First-principles data

With PBEsol, we obtain for tetragonal Ba2Cu (I4/mmm) a volume per atom of 36.9 A^3/atom.
Calculations on trigonal BaSi2 (P-3m1) (ε_[0001] = +1.2%, uniaxial) with PET-OMat-S (machine-learned potential) yield a lowest optical phonon frequency at Γ (imaginary shown as negative) of 137.1 1/cm.
Calculations on MgTe (R3m) (+0.5% biaxial strain in the (0001) plane) with PBEsol+D3(BJ) yield a strain energy of 0.295 meV/atom and an average in-plane normal stress (+ tensile, − compressive) of 0.302 GPa.
With AM05, we obtain for tetragonal Li2GeN2 (I4/mmm) a volume per atom of 15.1 A^3/atom.
Calculations on cubic Sn3P4 (P-43m) with r²SCAN yield a density of 4.510 g cm⁻³, an average nearest-neighbor distance ⟨dNN⟩ of 2.544 angstrom, an a-axis length of 5.612 angstrom and an average Sn-site bond length (4 nearest neighbors) of 2.544 angstrom.
Calculations on tetragonal NaSr2SbO (P4/mmm) with LDA yield an effective mass of electrons of 0.13 m0.
With r²SCAN, we obtain for monoclinic Ta2Nb7 (C2/m) (-1% isotropic strain within the (100) plane) (remark: without LO-TO splitting) a highest optical phonon frequency at Γ of 200 1/cm.
Calculations on tetragonal Mg2CuGaTe4 (I-42m) with HSE06 yield a theoretical bandgap of 1.88 eV.
Calculations on monoclinic Ca3FeCu2O6 (C2/m) with PBEsol+SOC yield a density of states within about 0.4 eV of the Fermi energy of 0.223 states/eV per atom, a maximum atom-resolved spin moment of 2.684 Bohr magnetons and a maximum absolute m_orb over all atomic sites of 0.062 Bohr magnetons.
With PET-MAD-S 1.6 (machine-learned potential), we obtain for orthorhombic Zr3Nb5Pd2 (Amm2) (remark: doubtful: the cell and its end members may not have kept one structure) a ΔH_mix relative to Nb4Pd (Fmmm) and Zr4Pd (Fmmm) of 75.27 meV/atom.
With SevenNet-0 (machine-learned potential), we obtain for trigonal CsLuS2O8 (P-3m1) a volume per atom of 18.7 A^3/atom.
With r²SCAN, we obtain for rhombohedral CaZn2SO6 (R-3) a static dielectric constant ε0 of 11.7.